Computed values

| Compound | Method | Remark | Activation barrier with respect to the separately adsorbed reactants [eV] |
|---|---|---|---|
| C2H5* + O* → C2H4* + OH* on Ru(10-15) | rev-vdW-DF2 | this method missed its lab check | 1.36 |